r²SCAN predicts that an ordered alloy with B on 1 of 8 Si sites in Si (space group Fd-3m) (neutral Si7B cell of symmetry P-43m, in tension along [111], other stresses relaxed) (remark: not checked against measurements; earlier instabilities weren't tested) has a tensile σ_ideal (first true-stress peak) of 23.4 GPa, an engineering tensile strain at peak stress of 18.8 % and a Δσ_ideal/σ_ideal(pure host) of 9.5 %.